Computed values

formula & space group & case & functional & remark & defect formation energy [eV] \\
\hline
Cu$_2$InAlO$_4$ & #12 & neutral hydrogen interstitial, (001) biaxial strain ε = -0.5% (indexed on the ordered crystal's axes), 32 atoms per cell, elemental reference states & PBEsol & - & 0.68 \\
InGaSSe & P3m1 & neutral In vacancy (next to 1 In and 3 S), 48-atom cell, from the pure elements & SevenNet-0+D3(BJ) (machine-learned potential) & - & 1.85 \\
Sb4Se3Te3 & P-1 & neutral Se-on-Te antisite (6-fold site), 30-atom cell, from the pure elements & r²SCAN & - & -0.32 \\
FeSbO$_4$ & #65 & neutral vacancy on the antimony sublattice, supercell size: 24 atoms, reference: pure elements & PBEsol & doubtful & 6.68 \\
lacunar spinel GaNb$_4$Se$_8$ & - & neutral gallium self-interstitial, supercell size: 26 atoms, reference: pure elements & WC & doubtful: it includes the strain energy of another functional's geometry & 1.08 \\
YScGaN$_3$ & #156 & neutral nitrogen self-interstitial, supercell size: 24 atoms, reference: pure elements & WC & doubtful: it includes the strain energy of another functional's geometry & 2.73 \\
halite (NaCl) & - & neutral vacancy on the sodium sublattice, 32-atom supercell, Na-rich conditions & PBEsol & doubtful: it includes the strain energy of another functional's geometry & 5.02 \\
W$_4$Se$_7$Te & #6 & neutral vacancy on the selenium sublattice (site 4 of 7), supercell size: 24 atoms, reference: pure elements & MACE-MPA-0+D3(BJ) (machine-learned potential) & - & 3.14 \\